Calculated properties

Formula, Symmetry, Case, Functional, Bulk resistivity at room temperature [μΩ·cm]
LaTaSi, P4/nmm, on the lattice of LaZrSi, r2SCAN, 75.1